Relaxed structures from a DFT study of interstitial H near the interface of Al2O3 on In-terminated InP(001)

They can include metastable forms and reference structures, such as a clean host or a free molecule. Learned potentials proposed many of the starting structures, and made any amorphous part.

A periodic cell (Al58H3In56O98P48, net moment 1 μB), relaxed in r2SCAN:
263
Lattice="11.8136 0 0 0 11.8136 0 0.3338 0.4991 31.6408" pbc="T T T"
In 0.399 0.186 0.028
O 7.936 10.879 0.067
In 9.059 3.108 0.209
In 11.446 6.33 0.19
In 2.754 3.37 0.301
In 6.139 0.13 0.38
In 8.91 9.249 0.956
In 2.776 9.352 1.297
P 4.439 4.885 1.572
P 7.415 1.856 1.72
P 1.476 1.744 1.813
P 10.288 4.717 1.768
P 7.225 7.593 1.78
P 1.31 7.481 1.871
P 10.615 10.83 1.881
P 4.593 10.788 2.047
In 5.83 3.382 3.107
In 8.936 0.363 3.234
In 11.824 3.252 3.234
In 8.761 6.194 3.242
In 3.007 6.114 3.266
In 2.951 0.45 3.406
In 5.989 9.093 3.412
In 11.784 9.17 3.377
P 7.339 4.702 4.736
P 10.342 1.836 4.771
P 4.521 1.878 4.763
P 1.492 4.694 4.757
P 10.3 7.633 4.752
P 4.387 7.672 4.785
P 1.542 10.626 4.795
P 7.472 10.68 4.755
In 5.961 0.326 6.214
In 11.823 0.312 6.207
In 8.843 3.274 6.232
In 5.907 6.199 6.223
In 11.83 6.191 6.213
In 8.888 9.161 6.237
In 2.98 3.265 6.252
In 2.981 9.162 6.293
P 1.505 1.763 7.702
P 7.412 1.78 7.734
P 4.453 4.731 7.727
P 10.348 4.728 7.705
P 1.483 7.668 7.716
P 7.396 7.681 7.696
P 10.373 10.632 7.702
P 4.482 10.657 7.709
In 2.98 0.292 9.182
In 8.897 0.287 9.181
In 11.831 3.238 9.167
In 5.932 3.257 9.194
In 2.97 6.197 9.181
In 8.885 6.215 9.171
In 11.827 9.149 9.184
In 5.933 9.156 9.182
P 1.483 4.729 10.648
P 10.383 1.748 10.663
P 4.456 1.772 10.658
P 7.424 4.736 10.656
P 4.473 7.647 10.653
P 10.372 7.66 10.669
P 1.488 10.629 10.653
P 7.426 10.613 10.656
In 5.968 0.308 12.11
In 2.962 3.254 12.101
In 8.917 3.259 12.103
In 2.946 9.102 12.073
In 8.887 9.124 12.132
In 11.835 0.267 12.171
In 5.963 6.196 12.157
In 11.837 6.18 12.163
P 4.454 10.576 13.476
P 1.486 1.814 13.6
P 7.452 1.801 13.575
P 4.465 4.691 13.59
P 10.385 4.677 13.648
P 1.501 7.672 13.633
P 10.331 10.588 13.635
P 7.482 7.622 13.658
In 3.018 0.274 14.905
In 5.973 9.203 14.971
In 8.901 0.335 15.08
In 5.927 3.207 15.069
In 2.984 6.148 15.052
In 11.751 9.056 15.125
In 11.826 3.217 15.186
In 8.936 6.103 15.181
P 4.635 1.486 16.439
P 4.602 7.606 16.439
P 1.406 10.756 16.371
P 7.276 10.785 16.475
P 7.416 4.588 16.642
P 1.557 4.717 16.595
P 10.399 1.669 16.675
P 10.486 7.465 16.747
In 2.959 9.13 17.445
In 8.81 9.131 17.542
In 3.035 2.942 17.637
In 6.305 6.444 17.957
In 0.316 0.424 18.186
In 8.829 3.006 18.178
In 6.034 0.35 18.446
O 1.488 7.946 18.359
In 0.46 6.164 18.462
O 7.288 8.112 18.598
O 1.505 2.019 18.765
O 7.776 1.393 19.135
O 4.427 3.294 19.144
H 9.582 4.088 19.3
O 2.652 10.141 19.314
O 8.606 10.232 19.372
O 4.297 0.656 19.742
O 3.353 5.965 19.665
Al 1.296 8.987 19.749
O 5.608 10.223 19.815
O 0.688 4.58 19.901
Al 7.118 9.288 19.923
Al 4.577 4.799 19.986
O 6.048 5.807 19.958
O 11.396 9.317 19.992
O 11.532 11.762 20.113
Al 1.096 2.898 20.222
Al 10.087 10.641 20.329
Al 3.959 10.82 20.321
O 11.706 6.921 20.629
Al 4.347 2.206 20.724
Al 7.94 1.386 20.943
O 11.379 2.444 20.973
O 6.222 2.141 21.109
Al 3.057 6.777 21.141
O 2.241 8.298 21.098
O 2.566 2.9 21.216
O 9.506 0.427 21.338
Al 0.419 5.468 21.39
O 7.13 8.211 21.381
Al 6.169 6.691 21.529
Al 10.938 8.315 21.497
O 4.724 3.985 21.573
O 9.544 9.536 21.623
O 8.5 3.031 21.684
Al 11.344 0.787 21.813
O 3.169 10.605 21.994
Al 10.229 3.228 22.107
Al 6.66 3.641 22.106
O 2.083 5.615 22.136
O 4.508 6.874 22.142
O 7.267 11.908 22.109
O 4.239 1.143 22.32
O 10.897 4.852 22.389
O 1.221 0.861 22.538
O 6.881 5.404 22.535
Al 3.035 4.034 22.58
O 9.832 7.358 22.626
Al 2.135 9.217 22.63
Al 8.437 8.539 22.674
O 0.314 9.029 22.676
Al 5.917 1.034 22.775
Al 8.909 11.474 22.996
Al 2.835 12.095 22.983
O 10.804 11.438 23.237
O 10.952 2.233 23.398
O 6.446 2.641 23.556
Al 10.213 5.985 23.631
O 1.578 3.68 23.756
O 2.854 8.058 23.795
Al 1.02 1.989 23.95
O 4.112 4.693 23.871
O 8.489 9.947 23.863
Al 3.782 6.51 23.971
O 7.569 7.66 24.011
Al 11.736 10.185 23.985
O 8.756 1.093 24.121
Al 7.19 5.968 24.228
O 1.753 10.29 24.246
O 8.892 5.141 24.402
O 6.086 0.388 24.547
O 2.762 1.186 24.532
O 11.685 6.312 24.59
Al 7.255 1.7 24.785
Al 1.149 5.052 24.871
O 5.276 6.785 24.866
Al 10.259 1.564 25.037
Al 2.367 8.934 25.258
Al 8.132 8.903 25.282
O 12.041 1.358 25.39
Al 5.008 4.49 25.38
O 6.75 4.709 25.4
O 2.586 5.9 25.402
O 10.956 9.501 25.407
O 6.311 9.507 25.576
O 9.405 7.528 25.747
Al 8.492 4.065 25.839
O 10.178 3.251 25.906
Al 11.331 7.712 25.868
Al 5.362 8.107 26.05
Al 6.023 11.19 26.002
Al 3.653 1.332 26.057
O 4.596 2.891 26.117
O 7.769 2.444 26.246
O 1.013 4.218 26.444
O 1.212 8.264 26.385
O 3.691 8.698 26.383
O 9.701 12.193 26.407
O 4.518 11.734 26.717
O 8.541 9.667 26.888
Al 10.229 10.456 26.878
Al 0.714 0.916 26.992
O 4.5 5.25 27.023
Al 11.364 3.538 27.21
Al 2.596 5.024 27.154
O 11.081 6.495 27.2
Al 9.319 6.583 27.231
O 12.029 11.11 27.233
O 2.364 1.365 27.312
O 6.511 7.421 27.264
O 8.688 4.959 27.381
O 6.891 12.015 27.35
Al 8.419 1.153 27.501
Al 2.541 8.018 27.739
Al 4.826 3.546 27.876
O 11.505 1.949 28.007
O 1.888 6.359 28.121
Al 7.633 8.805 28.241
Al 5.583 6.199 28.258
O 3.079 3.725 28.358
O 10.752 9.38 28.42
Al 5.366 12.063 28.509
O 4.856 1.973 28.612
O 6.247 4.477 28.567
Al 12.046 6.08 28.582
O 8.811 7.418 28.64
O 4.099 7.463 28.552
O 8.819 2.53 28.672
O 6.04 9.656 28.66
Al 8.005 4.093 28.823
O 11.644 4.373 28.8
Al 0.312 10.361 28.8
Al 3.042 1.877 28.936
O 1.909 9.461 28.898
O 9.184 11.973 28.933
O 3.701 11.821 29.345
Al 10.48 1.309 29.35
Al 5.199 8.426 29.505
Al 9.961 8.356 29.685
O 11.416 7.07 29.818
O 8.406 9.463 29.772
O 6.099 6.969 29.903
O 11.69 11.736 29.875
Al 2.904 10.469 29.977
Al 8.037 11.146 29.977
O 6.45 11.99 29.986
O 1.725 2.109 30.127
Al 0.567 3.465 30.167
O 8.334 4.703 30.442
O 10.909 2.462 30.74
O 3.984 9.092 30.711
H 3.393 8.32 30.777
H 4.247 3.018 30.926
O 1.262 4.735 31.168
O 10.353 8.476 31.432
O 2.071 10.861 31.445
In 6.965 6.082 31.61

A periodic cell (Al58H3In56O98P48, charge -1), relaxed in r2SCAN:
263
Lattice="11.8136 0 0 0 11.8136 0 0.3338 0.4991 31.6408" pbc="T T T"
In 6.48 5.711 0.014
In 0.427 0.141 0.083
In 11.435 6.294 0.147
O 7.877 10.824 0.112
In 8.987 3.047 0.161
In 2.742 3.245 0.205
In 6.032 11.803 0.441
P 2 6.752 0.914
In 8.992 9.277 0.953
In 2.567 9.143 1.241
P 4.66 4.586 1.529
P 7.439 1.733 1.692
P 10.271 4.662 1.705
P 1.552 1.706 1.844
P 7.355 7.52 1.754
P 10.669 10.843 1.925
P 4.461 10.623 2.009
In 3.163 5.979 3.078
In 8.984 0.343 3.227
In 0.036 3.232 3.172
In 6.036 3.253 3.179
In 0.407 9.224 3.178
In 8.908 6.181 3.269
In 5.955 9.031 3.304
In 3.033 0.379 3.43
P 1.574 4.695 4.641
P 10.525 7.722 4.583
P 4.375 7.61 4.698
P 7.494 10.598 4.668
P 4.596 1.845 4.775
P 10.373 1.849 4.764
P 7.433 4.725 4.756
P 1.561 10.738 4.913
In 0.103 6.222 6.108
In 9.014 9.136 6.109
In 6.031 0.263 6.18
In 3.032 3.273 6.198
In 8.913 3.287 6.246
In 5.936 6.213 6.185
In 3.013 9.166 6.237
In 11.848 0.384 6.262
P 7.473 7.699 7.622
P 1.56 1.829 7.723
P 7.463 1.758 7.706
P 4.496 4.736 7.7
P 10.444 4.767 7.664
P 1.539 7.662 7.687
P 4.537 10.626 7.69
P 10.394 10.631 7.679
In 3.03 0.294 9.141
In 8.937 6.227 9.116
In 6.011 9.148 9.144
In 11.868 9.15 9.14
In 8.935 0.279 9.171
In 5.974 3.245 9.153
In 11.887 3.291 9.175
In 3.019 6.203 9.161
P 4.494 1.775 10.64
P 10.424 1.766 10.642
P 7.469 4.742 10.613
P 4.528 7.656 10.632
P 10.407 7.671 10.648
P 1.525 10.636 10.622
P 1.533 4.765 10.668
P 7.461 10.617 10.657
In 2.986 9.111 12.045
In 5.996 0.314 12.101
In 11.873 0.277 12.145
In 3.003 3.258 12.092
In 8.946 3.267 12.083
In 6.005 6.192 12.13
In 8.925 9.127 12.121
In 11.865 6.206 12.163
P 4.476 10.587 13.473
P 1.512 1.825 13.593
P 7.476 1.817 13.568
P 4.499 4.703 13.585
P 10.406 4.693 13.64
P 7.508 7.628 13.648
P 1.534 7.697 13.631
P 10.364 10.602 13.623
In 3.038 0.283 14.905
In 3.007 6.159 15.046
In 5.993 9.207 14.966
In 8.92 0.34 15.069
In 5.95 3.216 15.073
In 11.774 9.074 15.126
In 11.843 3.229 15.178
In 8.957 6.116 15.181
P 4.641 1.506 16.449
P 4.612 7.622 16.447
P 1.422 10.776 16.38
P 7.285 10.8 16.47
P 7.433 4.604 16.649
P 1.569 4.734 16.596
P 10.406 1.683 16.67
P 10.5 7.485 16.75
In 2.966 9.144 17.462
In 8.813 9.145 17.549
In 3.029 2.952 17.653
In 6.311 6.453 17.971
In 0.313 0.439 18.194
In 8.831 3.008 18.185
O 1.483 7.973 18.37
In 6.026 0.364 18.46
In 0.48 6.177 18.481
O 7.289 8.128 18.605
O 1.49 2.042 18.781
O 7.763 1.41 19.147
O 4.411 3.319 19.159
H 9.584 4.085 19.312
O 2.646 10.163 19.325
O 8.593 10.256 19.371
O 3.317 5.982 19.68
O 4.284 0.68 19.754
Al 1.285 9.013 19.761
O 5.599 10.248 19.817
O 0.658 4.593 19.919
Al 7.11 9.305 19.93
Al 4.549 4.823 20.005
O 6.021 5.833 19.971
O 11.386 9.342 20.003
O 11.51 11.789 20.117
Al 1.076 2.914 20.244
Al 10.069 10.662 20.34
Al 3.947 10.846 20.338
O 11.685 6.939 20.635
Al 4.334 2.228 20.745
Al 7.918 1.41 20.96
O 11.36 2.465 21.003
O 6.204 2.167 21.119
O 2.22 8.323 21.111
O 2.548 2.919 21.232
Al 3.026 6.796 21.16
O 9.483 0.446 21.346
Al 0.382 5.485 21.41
O 7.106 8.23 21.387
Al 6.144 6.712 21.55
Al 10.918 8.331 21.507
O 4.7 4.006 21.59
O 9.518 9.543 21.616
O 8.48 3.05 21.702
Al 11.321 0.804 21.828
O 3.144 10.63 22.005
Al 10.205 3.246 22.139
Al 6.637 3.66 22.131
O 2.05 5.633 22.145
O 4.481 6.894 22.149
O 7.246 11.93 22.121
O 4.223 1.156 22.335
O 10.858 4.876 22.41
O 1.195 0.886 22.555
Al 3.005 4.056 22.602
O 6.855 5.425 22.555
O 9.807 7.375 22.634
Al 2.112 9.24 22.648
Al 8.415 8.555 22.686
O 0.291 9.045 22.686
Al 5.897 1.043 22.806
Al 8.892 11.495 23.013
Al 2.809 12.12 23.003
O 10.787 11.445 23.226
O 10.917 2.258 23.434
O 6.431 2.648 23.57
Al 10.169 6.01 23.663
O 1.542 3.703 23.766
O 2.828 8.081 23.807
O 4.085 4.721 23.883
O 8.473 9.965 23.866
Al 0.984 2.011 23.973
Al 3.751 6.536 23.997
O 7.543 7.683 24.017
Al 11.715 10.203 23.997
O 8.741 1.096 24.148
Al 7.14 5.999 24.259
O 1.73 10.309 24.258
O 8.851 5.17 24.445
O 2.731 1.217 24.544
O 6.072 0.398 24.568
O 11.654 6.339 24.594
Al 7.238 1.71 24.806
Al 1.113 5.079 24.882
O 5.254 6.817 24.873
Al 10.212 1.6 25.098
Al 2.339 8.946 25.283
Al 8.105 8.933 25.297
O 12 1.389 25.417
Al 4.959 4.53 25.411
O 6.701 4.732 25.421
O 2.547 5.928 25.4
O 10.929 9.536 25.418
O 6.291 9.533 25.579
O 9.378 7.561 25.752
Al 8.433 4.102 25.899
Al 11.302 7.741 25.887
O 10.133 3.288 25.959
Al 6.006 11.21 26.044
Al 3.63 1.366 26.074
O 4.546 2.935 26.135
Al 5.344 8.137 26.078
O 7.74 2.473 26.25
O 1.178 8.286 26.404
O 3.668 8.707 26.395
O 9.662 0.432 26.479
O 0.98 4.242 26.453
O 4.488 11.763 26.721
O 8.522 9.696 26.901
Al 10.206 10.488 26.903
Al 0.693 0.932 27.008
O 4.438 5.296 27.034
Al 11.344 3.548 27.232
Al 2.559 5.052 27.173
O 11.034 6.49 27.185
Al 9.27 6.616 27.241
O 2.331 1.406 27.31
O 6.5 7.423 27.257
O 12.013 11.131 27.251
O 8.592 5.017 27.436
O 6.863 12.053 27.386
Al 8.351 1.25 27.589
Al 2.541 8.058 27.799
Al 4.762 3.603 27.914
O 11.469 1.953 28.038
O 1.855 6.39 28.136
Al 5.501 6.309 28.308
Al 7.587 8.831 28.26
O 3.02 3.749 28.385
O 10.763 9.388 28.417
Al 5.331 12.088 28.543
O 4.838 2.011 28.6
Al 12.007 6.085 28.564
O 4.097 7.513 28.592
O 6.016 9.664 28.612
O 6.112 4.594 28.661
O 8.776 7.453 28.651
O 8.528 2.643 28.75
O 11.615 4.377 28.806
Al 0.361 10.335 28.802
Al 7.849 4.225 28.914
O 1.95 9.484 28.895
Al 3.024 1.85 28.952
O 9.148 12.079 29.013
O 3.635 11.892 29.338
Al 10.586 1.189 29.413
Al 5.11 8.559 29.627
Al 9.948 8.38 29.678
O 11.304 7.015 29.796
O 8.415 9.508 29.764
O 6.09 7.089 29.947
O 11.704 11.678 29.901
Al 2.998 10.455 30.043
Al 8.001 11.175 30.007
O 6.41 11.999 30.019
O 1.681 2.07 30.127
Al 0.529 3.424 30.146
O 8.131 4.822 30.601
O 10.864 2.445 30.72
H 4.232 2.94 30.812
O 4.163 9.399 30.78
O 1.252 4.635 31.169
O 10.419 8.517 31.414
O 2.006 10.835 31.425
H 3.08 6.573 31.553

A periodic cell (Al58H3In56O98P48, charge -1), relaxed in r2SCAN:
263
Lattice="11.8136 0 0 0 11.8136 0 0.3338 0.4991 31.6408" pbc="T T T"
In 0.347 0.128 0.042
O 7.552 10.561 0.008
In 6.478 5.653 0.061
In 2.687 3.194 0.22
In 11.542 6.121 0.184
In 5.961 0.023 0.349
In 8.978 3.065 0.27
In 8.858 9.039 0.559
In 2.861 9.129 0.928
P 4.468 4.669 1.529
P 7.363 1.69 1.684
P 10.494 10.612 1.709
P 1.442 1.641 1.821
P 10.29 4.588 1.814
P 1.353 7.389 1.801
P 7.269 7.445 1.777
P 4.489 10.632 2.028
In 8.905 0.169 3.132
In 5.85 3.202 3.124
In 11.778 3.108 3.249
In 3.037 6.035 3.178
In 11.776 9.054 3.232
In 8.803 6.073 3.251
In 5.913 8.953 3.32
In 2.901 0.28 3.374
P 10.291 1.649 4.73
P 4.478 1.729 4.738
P 1.517 4.587 4.682
P 7.333 4.587 4.723
P 10.325 7.547 4.714
P 7.438 10.51 4.678
P 4.376 7.541 4.768
P 1.462 10.498 4.756
In 11.85 6.083 6.15
In 5.95 0.18 6.152
In 11.791 0.185 6.191
In 8.835 3.134 6.191
In 2.97 3.158 6.212
In 5.903 6.083 6.205
In 8.884 9.049 6.188
In 2.94 9.052 6.233
P 10.352 4.617 7.646
P 1.484 1.662 7.667
P 7.389 1.651 7.693
P 4.436 4.623 7.707
P 1.471 7.561 7.692
P 7.392 7.58 7.668
P 4.455 10.54 7.666
P 10.342 10.519 7.693
In 2.973 0.2 9.143
In 11.825 3.147 9.137
In 8.893 6.111 9.124
In 5.923 9.061 9.147
In 8.881 0.191 9.164
In 5.927 3.149 9.159
In 2.966 6.105 9.16
In 11.817 9.048 9.159
P 4.443 1.683 10.635
P 10.37 1.667 10.641
P 1.47 4.646 10.63
P 7.42 4.645 10.62
P 4.464 7.564 10.635
P 10.361 7.564 10.648
P 1.478 10.544 10.626
P 7.405 10.525 10.64
In 5.962 0.236 12.097
In 11.835 0.194 12.149
In 2.962 3.182 12.081
In 8.916 3.188 12.088
In 5.966 6.116 12.13
In 2.945 9.034 12.057
In 8.883 9.045 12.109
In 11.836 6.106 12.153
P 4.446 10.514 13.469
P 7.445 1.739 13.564
P 1.478 1.752 13.582
P 4.459 4.629 13.575
P 10.378 4.614 13.642
P 1.496 7.612 13.624
P 7.474 7.555 13.641
P 10.326 10.518 13.613
In 3.018 12.039 14.898
In 2.988 6.099 15.05
In 5.98 9.151 14.963
In 8.907 0.275 15.067
In 5.928 3.158 15.065
In 11.751 9.006 15.124
In 11.835 3.169 15.183
In 8.935 6.054 15.177
P 4.625 1.448 16.437
P 4.599 7.572 16.439
P 1.402 10.721 16.363
P 7.276 10.741 16.468
P 7.404 4.56 16.641
P 1.552 4.687 16.599
P 10.401 1.62 16.661
P 10.476 7.426 16.75
In 2.959 9.103 17.454
In 3.051 2.929 17.649
In 8.816 9.107 17.568
In 6.314 6.437 17.97
In 0.341 0.413 18.19
In 8.834 2.976 18.16
O 1.473 7.935 18.355
In 6.032 0.329 18.452
In 0.457 6.148 18.489
O 7.287 8.107 18.629
O 1.506 2.026 18.771
O 7.764 1.386 19.123
O 4.455 3.303 19.132
H 9.628 4.061 19.249
O 2.639 10.139 19.3
O 8.604 10.236 19.375
O 3.414 5.998 19.635
O 4.294 0.664 19.738
Al 1.271 8.97 19.752
O 5.61 10.233 19.809
O 0.712 4.603 19.93
Al 4.609 4.807 19.979
O 6.096 5.801 19.971
Al 7.125 9.296 19.952
O 11.366 9.315 19.975
O 11.555 11.75 20.11
Al 1.122 2.918 20.236
Al 10.082 10.655 20.339
Al 3.948 10.829 20.313
Al 4.362 2.21 20.733
O 11.751 6.959 20.653
Al 7.937 1.401 20.938
O 11.404 2.438 20.969
O 6.226 2.152 21.109
Al 3.085 6.794 21.119
O 2.259 8.312 21.083
O 2.61 2.921 21.2
O 9.511 0.459 21.303
Al 0.429 5.496 21.439
O 7.148 8.243 21.423
Al 6.201 6.713 21.535
Al 10.936 8.337 21.523
O 4.764 4.007 21.564
O 9.544 9.572 21.646
O 8.5 3.043 21.655
Al 11.38 0.789 21.781
O 3.174 10.632 21.971
Al 10.232 3.227 22.083
Al 6.676 3.679 22.101
O 2.133 5.62 22.102
O 4.538 6.929 22.119
O 7.285 11.941 22.128
O 4.252 1.152 22.34
O 10.798 4.871 22.253
O 1.236 0.89 22.544
Al 3.082 4.059 22.585
O 6.927 5.451 22.557
O 9.833 7.392 22.646
Al 2.143 9.247 22.604
Al 8.46 8.589 22.74
O 0.325 9.099 22.658
Al 5.934 1.075 22.793
Al 8.935 11.534 23.007
Al 2.838 12.1 23.015
O 10.825 11.492 23.178
O 10.979 2.325 23.432
O 6.475 2.69 23.548
Al 10.283 5.987 23.605
O 1.665 3.672 23.752
O 4.18 4.781 23.826
O 2.87 8.108 23.772
Al 3.812 6.582 23.943
O 8.518 10.022 23.904
Al 1.03 2.014 23.97
Al 11.767 10.272 23.965
O 8.793 1.169 24.12
O 7.609 7.743 24.107
Al 7.262 6.036 24.247
O 1.798 10.363 24.2
O 11.816 6.154 24.34
O 2.76 1.237 24.541
O 8.938 5.262 24.479
O 6.118 0.461 24.558
Al 7.29 1.774 24.788
Al 1.216 5.061 24.844
O 5.291 6.843 24.892
Al 10.264 1.698 25.076
Al 2.402 8.999 25.23
O 12.035 1.399 25.432
Al 5.014 4.7 25.39
O 6.774 4.802 25.423
O 2.662 5.928 25.374
Al 8.169 9.024 25.372
O 10.971 9.799 25.441
O 6.334 9.62 25.646
O 10.188 3.365 25.938
Al 8.495 4.157 25.895
O 9.466 7.746 25.907
Al 5.989 11.305 26.024
Al 3.613 1.512 26.064
O 4.529 3.1 26.124
Al 5.425 8.178 26.085
O 7.758 2.539 26.256
O 3.753 8.806 26.323
Al 11.281 8.263 26.429
O 1.27 8.451 26.417
O 9.654 0.578 26.456
O 1.065 4.307 26.462
O 4.491 11.913 26.72
Al 10.218 10.707 26.894
O 8.573 9.849 26.97
Al 0.675 1.03 27.084
Al 2.652 5.166 27.117
O 4.548 5.451 27.064
Al 11.395 3.67 27.218
Al 9.421 6.611 27.25
O 11.188 6.564 27.169
O 2.323 1.555 27.316
O 6.637 7.553 27.311
O 11.914 11.276 27.45
O 6.833 12.138 27.371
O 8.704 5.032 27.453
Al 8.347 1.29 27.569
Al 2.65 8.232 27.775
Al 4.819 3.772 27.888
O 10.919 9.17 28.027
O 11.451 2.098 28.058
O 2.043 6.529 28.079
Al 5.621 6.409 28.318
Al 7.94 8.801 28.342
O 3.081 3.916 28.391
Al 5.322 0.538 28.494
Al 0.397 6.169 28.52
O 4.287 7.776 28.519
O 4.853 2.211 28.599
O 6.237 4.67 28.628
O 9 7.398 28.729
O 8.71 2.66 28.764
O 11.685 4.506 28.804
O 2.001 9.636 28.82
Al 3.027 2.053 28.934
Al 7.953 4.243 28.932
Al 12.05 10.313 28.967
O 9.053 12.061 28.965
O 6.56 9.713 29.066
O 3.663 12.069 29.302
Al 10.399 1.373 29.376
Al 10.31 8.327 29.729
Al 5.306 8.639 29.68
O 11.747 7.148 29.818
O 8.917 9.559 29.819
Al 3.001 10.613 29.917
Al 7.822 11.023 29.854
O 11.593 11.9 29.899
O 6.383 12.185 29.938
O 6.093 7.074 30.016
O 1.718 2.252 30.147
Al 0.484 3.521 30.164
H 11.547 9.508 30.331
O 10.815 2.581 30.733
O 8.12 4.775 30.654
O 4.205 9.525 30.678
H 4.272 2.877 30.934
O 1.222 4.73 31.233
O 2.085 10.935 31.377
O 10.114 7.832 31.5
